Formula  Symmetry  Case  Functional  Remark  Result
Ru  P63/mmc  Ti_Ru + O_i defect complex, supercell of 96 sites, pair distance 2.74 Å, 3 shared host neighbours, O with 4 neighbouring Ru  RPBE on rescaled r2SCAN geometries  not checked against measurements; may not be converged with the k-mesh  pair binding energy (positive when binding is favorable) 0.051 eV
Mo  Im-3m  W-N pair (W on Mo's site and interstitial N), 108-site supercell  PBEsol on rescaled r2SCAN geometries  not checked against measurements  binding energy Eb in the most energetically favorable arrangement identified (positive values indicate attraction) 0.009 eV